{"compound": "Y₃PdZn₃Si₂", "space_group": "P6̄2m, no. 189", "method": "GGA-PBEsol", "lowest ω_opt(Γ) (< 0 if imaginary) [cm-1]": 110.0, "phonon-limited basal-plane resistivity at 300 K [μΩ·cm]": 49.94, "phonon-induced electrical resistivity in the c direction at 300 K [μΩ·cm]": 52.24, "electron-phonon interaction constant lambda": 0.386, "electron mean free path λ (300 K) [nm]": 4.750}
{"compound": "CsAuMgTe₂", "space_group": "Cmme, no. 67", "system": "(010)-plane biaxial strain: -3%", "method": "HSE06", "lowest ω_opt(Γ) (< 0 if imaginary) [cm-1]": 16.30}
{"compound": "AsSBr", "space_group": "P1̄, no. 2", "system": "at p = 2 GPa", "method": "rVV10", "lowest ω_opt(Γ) (< 0 if imaginary) [cm-1]": 58.72}
{"compound": "In₆As₅N", "space_group": "P31m, no. 157", "system": "(101̄0)-plane biaxial strain: -0.5%", "method": "GGA-PBEsol", "lowest ω_opt(Γ) (< 0 if imaginary) [cm-1]": 40.94}
{"compound": "TaNi₃", "space_group": "Pm3̄m, no. 221", "method": "EAM (force field)", "lowest ω_opt(Γ) (< 0 if imaginary) [cm-1]": 157.1}
{"compound": "TaNbRuCu", "space_group": "P2/m, no. 10", "method": "MACE-MPA-0 (machine-learned potential)", "lowest ω_opt(Γ) (< 0 if imaginary) [cm-1]": 77.96}
{"compound": "HfSnSe₃Te", "space_group": "P3m1, no. 156", "method": "rVV10", "lowest ω_opt(Γ) (< 0 if imaginary) [cm-1]": 21.04}
{"compound": "LaAlTe₂", "space_group": "Pm, no. 6", "system": "uniaxial [001] strain of -2.4%", "method": "HSE06", "lowest ω_opt(Γ) (< 0 if imaginary) [cm-1]": 76.23}
{"compound": "PoO2", "space_group": "Fm-3m", "system": "+3% biaxial strain in the (001) plane, other dimensions held", "method": "SOGGA", "lowest ω_opt(Γ) (< 0 if imaginary) [cm-1]": 45.40}
{"compound": "GeSi₇", "space_group": "Cm, no. 8", "system": "(001)-plane biaxial strain: -0.8%", "method": "GGA-PBEsol", "lowest ω_opt(Γ) (< 0 if imaginary) [cm-1]": 86.31}
{"compound": "Zn3Pb3Se5Te", "space_group": "P3m1", "system": "on the lattice of Zn3Hg3Se5Te", "method": "PET-OMAD-S (machine-learned potential)", "lowest ω_opt(Γ) (< 0 if imaginary) [cm-1]": -45.85}
{"compound": "Be₂SnGeAs₄", "space_group": "I4̄, no. 82", "system": "under biaxial strain of +2% in the (001) plane, other dimensions fixed", "method": "HSE06", "lowest ω_opt(Γ) (< 0 if imaginary) [cm-1]": 95.69}
{"compound": "In5PBi2Sb2", "space_group": "R3m", "method": "GGA-PBEsol", "lowest ω_opt(Γ) (< 0 if imaginary) [cm-1]": 19.05}
{"compound": "hcp Ar", "method": "r²SCAN+D3(BJ)", "lowest ω_opt(Γ) (< 0 if imaginary) [cm-1]": 33.15}
{"compound": "InGaNBi", "space_group": "P3m1, no. 156", "method": "AM05", "lowest ω_opt(Γ) (< 0 if imaginary) [cm-1]": 29.00}
{"compound": "Cu₃SbS₄", "space_group": "P4̄3m, no. 215", "method": "optB88-vdW", "lowest ω_opt(Γ) (< 0 if imaginary) [cm-1]": 74.55}
{"compound": "Ru₂Co₂PtNi", "space_group": "P4/mmm, no. 123", "method": "GGA-PBEsol", "lowest ω_opt(Γ) (< 0 if imaginary) [cm-1]": 103.8}
{"compound": "NbGa", "space_group": "Cmcm", "system": "-0.5% biaxial strain in the (010) plane", "method": "HSEsol", "lowest ω_opt(Γ) (< 0 if imaginary) [cm-1]": 94.41}
{"compound": "Zn₄O₃S", "space_group": "I4̄2m, no. 121", "system": "at p = 8 GPa", "method": "r²SCAN", "lowest ω_opt(Γ) (< 0 if imaginary) [cm-1]": 107.4, "mean electronic dielectric constant ε∞": 4.831, "directionally averaged long-wavelength refractive index": 2.198}
{"compound": "TiPtGa", "space_group": "P63/mmc", "method": "MACE-MPA-0 (machine-learned potential)", "lowest ω_opt(Γ) (< 0 if imaginary) [cm-1]": 75.48}
{"compound": "Ag5Pt", "space_group": "Pmmm", "method": "EAM (force field)", "lowest ω_opt(Γ) (< 0 if imaginary) [cm-1]": 50.26}
{"compound": "LaHg₃Al", "space_group": "I4mm, no. 107", "system": "under biaxial strain of +1% in the (001) plane, other dimensions fixed", "method": "HSE06", "lowest ω_opt(Γ) (< 0 if imaginary) [cm-1]": 34.86}
{"compound": "Ti₃RuCN₃", "space_group": "P4mm, no. 99", "method": "HSE06", "lowest ω_opt(Γ) (< 0 if imaginary) [cm-1]": -77.55}
{"compound": "Sr4TeSe3", "space_group": "R-3m", "system": "on the lattice of Ba4TeSe3", "method": "GGA-PBEsol", "lowest ω_opt(Γ) (< 0 if imaginary) [cm-1]": 40.34, "mean electronic dielectric constant ε∞": 5.316, "directionally averaged long-wavelength refractive index": 2.306, "extraordinary minus ordinary refractive index": -0.004}